Computed values

r2SCAN on HSE06 geometries gives Os on the Al site in α-Al$_2$O$_3$ (charge 0, spin 1/2, about C3 symmetry, nucleus: O with 3 Al at 1.84 to 2.03 Å and 1 Os at 2.04 Å, 2.04 Å from the atom with the most spin, mean of 3 alike) (remark: in a test radical the isotropic part was over 25% off the all-electron value) an isotropic hyperfine interaction with the oxygen-17 nucleus of -3.78 MHz and an anisotropic part b of the ¹⁷O hyperfine interaction (A∥ = a$_{iso}$ + 2b) of -4.59 MHz.
DD-PBE0 on HSE06 geometries gives a defect pair of Si on the Hf site and Sc on the Hf site in ferroelectric orthorhombic HfO$_2$ (charge -2, spin 1/2, about C1 symmetry, nucleus: O with 1 Si at 1.68 Å and 2 Hf at 2.17 to 2.22 Å, 1.68 Å from the atom with the most spin) (remark: the electron may be partly the host's own) an isotropic hyperfine interaction with the oxygen-17 nucleus of -68.1 MHz, an anisotropic part b of the ¹⁷O hyperfine interaction (A∥ = a$_{iso}$ + 2b) of -10.8 MHz and a ∫(ρ↑ − ρ↓) dV over the atom's Voronoi cell of 0.067 electrons.
DD-PBE0 on HSE06 geometries predicts that a defect pair of the Mg vacancy and Ga on the Mg site in MgO (Fm$\bar{3}$m) (charge +1, spin 1, about C2v symmetry, nucleus: O with 6 Mg at 2.08 to 2.14 Å, 2.95 Å from the atom with the most spin, mean of 4 alike) has an isotropic hyperfine interaction with the oxygen-17 nucleus of -1.15 MHz, an anisotropic part b of the ¹⁷O hyperfine interaction (A∥ = a$_{iso}$ + 2b) of -1.97 MHz, an e²qQ/h for ¹⁷O of -0.58 MHz and a ∫(ρ↑ − ρ↓) dV over the atom's Voronoi cell of 0.020 electrons.
DD-PBE0 on HSE06 geometries gives a defect pair of Zn on the Ga site and S on the O site in beta-Ga$_2$O$_3$ (C2/m) (charge 0, spin 1/2, on the Ga site with 4 O at a mean 1.84 Å and the O site with 3 Ga at a mean 1.91 Å, about Cs symmetry, nucleus: O with 3 Ga at 1.84 to 1.94 Å, 3.08 Å from the atom with the most spin, mean of 2 alike) (remark: this charge is never the stable one) an isotropic hyperfine interaction with the oxygen-17 nucleus of -6.00 MHz, an anisotropic part b of the ¹⁷O hyperfine interaction (A∥ = a$_{iso}$ + 2b) of -3.30 MHz, an e²qQ/h for ¹⁷O of 6.87 MHz and a ∫(ρ↑ − ρ↓) dV over the atom's Voronoi cell of 0.019 electrons.
PBEsol on HSE06 geometries predicts that Co on the Hf site in ordered Hf$_{0.5}$Zr$_{0.5}$O$_2$ (Pc) (polar orthorhombic phase, Hf and Zr in alternate (001) planes, charge -1, spin 2, about C1 symmetry, nucleus: O with 2 Zr at 2.09 to 2.22 Å, 1 Co at 2.22 Å and 1 Hf at 2.23 Å, 2.22 Å from the atom with the most spin) has an isotropic hyperfine interaction with the oxygen-17 nucleus of -9.80 MHz, an anisotropic part b of the ¹⁷O hyperfine interaction (A∥ = a$_{iso}$ + 2b) of -4.34 MHz, an e²qQ/h for ¹⁷O of -1.81 MHz and a ∫(ρ↑ − ρ↓) dV over the atom's Voronoi cell of 0.109 electrons.
HSE06 hybrid DFT gives La on Hf's site next to interstitial H in HfSiO4 (I41/amd) (charge +1, spin 1/2, about C1 symmetry, nucleus: O with 1 Si at 1.66 Å and 2 Hf at 2.19 to 2.30 Å, 2.24 Å from the atom with the most spin) (remark: the defect's images may have set the spin's place) an isotropic hyperfine interaction with the oxygen-17 nucleus of -55.5 MHz, an anisotropic part b of the ¹⁷O hyperfine interaction (A∥ = a$_{iso}$ + 2b) of -59.2 MHz, a ∫(ρ↑ − ρ↓) dV over the atom's Voronoi cell of 0.354 electrons, a s-orbital spin population in the atom's PAW sphere of 0.009 electrons and a PAW-sphere p spin population of the atom of 0.306 electrons.
HSE06 hybrid DFT gives Pd on the Zn site in wurtzite ZnO (charge +2, spin 1, about C3v symmetry, nucleus: O with 3 Zn at 2.00 to 2.01 Å and 1 Pd at 2.01 Å, 2.01 Å from the atom with the most spin) an isotropic hyperfine interaction with the oxygen-17 nucleus of -0.54 MHz, an anisotropic part b of the ¹⁷O hyperfine interaction (A∥ = a$_{iso}$ + 2b) of 1.73 MHz, an e²qQ/h for ¹⁷O of -5.19 MHz, an EFG asymmetry parameter η of 0.00, a ∫(ρ↑ − ρ↓) dV over the atom's Voronoi cell of -0.024 electrons and a PAW-sphere p spin population of the atom of -0.017 electrons.
r2SCAN on HSE06 geometries gives a defect pair of Si on the Zr site and Al on the Zr site in monoclinic ZrO$_2$ (P2$_1$/c) (charge 0, spin 1/2, about C1 symmetry, nucleus: O with 1 Si at 1.66 Å and 2 Zr at 2.21 to 2.78 Å, 2.12 Å from the atom with the most spin) (remark: a lower, rearranged state exists; in a test radical the isotropic part was over 25% off the all-electron value) an isotropic hyperfine interaction with the oxygen-17 nucleus of -87.4 MHz and an anisotropic part b of the ¹⁷O hyperfine interaction (A∥ = a$_{iso}$ + 2b) of -62.1 MHz.
HSE06 hybrid DFT gives P on the Si site in ZrSiO$_4$ (I4$_1$/amd) (charge -2, spin 1/2, about C1 symmetry, nucleus: O with 1 Si at 1.67 Å and 2 Zr at 2.12 to 2.14 Å, 2.72 Å from the atom with the most spin) (remark: this charge is never the stable one) an isotropic hyperfine interaction with the oxygen-17 nucleus of -17.1 MHz, an anisotropic part b of the ¹⁷O hyperfine interaction (A∥ = a$_{iso}$ + 2b) of -1.71 MHz, an e²qQ/h for ¹⁷O of -2.38 MHz, an EFG asymmetry parameter η of 0.45, a ∫(ρ↑ − ρ↓) dV over the atom's Voronoi cell of 0.012 electrons and a s-orbital spin population in the atom's PAW sphere of 0.002 electrons.
DD-PBE0 on HSE06 geometries predicts that a defect pair of the O vacancy and Mg on the Ti site in rutile TiO$_2$ (P4$_2$/mnm) (charge -1, spin 1/2, about C1 symmetry, nucleus: O with 2 Ti at 1.83 to 1.97 Å and 1 Mg at 1.97 Å, 1.97 Å from the atom with the most spin) has an isotropic hyperfine interaction with the oxygen-17 nucleus of 1.90 MHz, an anisotropic part b of the ¹⁷O hyperfine interaction (A∥ = a$_{iso}$ + 2b) of -0.44 MHz and a ∫(ρ↑ − ρ↓) dV over the atom's Voronoi cell of -0.005 electrons.
DD-PBE0 on HSE06 geometries gives Cr on the La site in hexagonal La$_2$O$_3$ (P$\bar{3}$m1) (charge +1, spin 1, about C3v symmetry, nucleus: O with 1 Cr at 1.82 Å and 3 La at 2.40 to 2.41 Å, 1.82 Å from the atom with the most spin) an isotropic hyperfine interaction with the oxygen-17 nucleus of -0.18 MHz, an anisotropic part b of the ¹⁷O hyperfine interaction (A∥ = a$_{iso}$ + 2b) of 4.76 MHz, an e²qQ/h for ¹⁷O of -4.07 MHz and a ∫(ρ↑ − ρ↓) dV over the atom's Voronoi cell of 0.050 electrons.
DD-PBE0 on HSE06 geometries gives interstitial Ir in α-quartz SiO2 (P3221) (charge +2, spin 1/2, about C1 symmetry, nucleus: O with 2 Si at 1.63 to 1.66 Å and 1 Ir at 2.47 Å, 2.47 Å from the atom with the most spin) an isotropic hyperfine interaction with the oxygen-17 nucleus of -66.8 MHz, an anisotropic part b of the ¹⁷O hyperfine interaction (A∥ = a$_{iso}$ + 2b) of -9.52 MHz and a ∫(ρ↑ − ρ↓) dV over the atom's Voronoi cell of 0.064 electrons.
PBEsol on HSE06 geometries predicts that Mg on the Ge site in alpha-quartz GeO$_2$ (charge +2, spin 2, about C1 symmetry, nucleus: O with 1 Ge at 1.82 Å and 1 Mg at 2.13 Å, 3.07 Å from the atom with the most spin, mean of 3 alike) (remark: a lower, rearranged state exists; the ground state is unsure; another electronic state than HSE06's) has an isotropic hyperfine interaction with the oxygen-17 nucleus of -6.99 MHz, an anisotropic part b of the ¹⁷O hyperfine interaction (A∥ = a$_{iso}$ + 2b) of -22.2 MHz, an e²qQ/h for ¹⁷O of -8.05 MHz and a ∫(ρ↑ − ρ↓) dV over the atom's Voronoi cell of 0.754 electrons.
r2SCAN on HSE06 geometries predicts that a defect pair of Al on the Sn site and Al on the Sn site in rutile SnO$_2$ (charge 0, spin 1, about C1 symmetry, nucleus: O with 2 Al at 2.12 to 2.17 Å and 1 Sn at 2.21 Å, with the most spin) (remark: in a test radical the isotropic part was over 25% off the all-electron value) has an isotropic hyperfine interaction with the oxygen-17 nucleus of -50.7 MHz and an anisotropic part b of the ¹⁷O hyperfine interaction (A∥ = a$_{iso}$ + 2b) of -61.8 MHz.